Simulation summary

monoclinic WMoS3Se (P2/m, #10) by HSE06+D3 => calculated min. direct gap 1.935 eV, harmonic mean of the directional hole effective masses 0.764 m0
orthorhombic VAl2 (Fddd, #70), Zn on the Al site (Zn(Al)) (next to 8 Al and 4 V), 1 out of 32 by HSE (remark: doubtful: the cell isn't fully relaxed) => substitutional energy 0.31 eV
tetragonal NbIr5Ga4 (P4/mmm, #123), (110) facet, d_slab = 8.3 Å by GGA-PBEsol => surface energy 2.06 J m⁻²
monoclinic TaSi2C3 (Cm, #8), neutral Si-site vacancy (V(Si)) (site 4 of 4), 36-atom cell, chemical potentials of the pure elements by HSE (remark: doubtful: it includes the strain energy of another functional's geometry) => energy of formation 2.74 eV
monoclinic SrPb2O2Cl2 (C2/m, #12), free-standing 2D crystal, 3 layers thick by HISS => E_vac − E_CBM 3.02 eV
hexagonal MgCu6Al (P-6m2, #187), neutral Cu-site vacancy (V(Cu)) (site 2 of 2), 24-atom cell, chemical potentials of the pure elements by r²SCAN => energy of formation 0.81 eV
MoPt5 (Cmmm) by mBEEF => D(E) averaged from about 0.2 eV below to about 0.2 eV above E_F 1.071 states/eV per atom
tetragonal BaAl2Sn2 (P4/nmm, #129), (100) facet, d_slab = 10.1 Å by HSE (remark: doubtful: it includes the strain energy of another functional's geometry) => surface energy 0.45 J m⁻²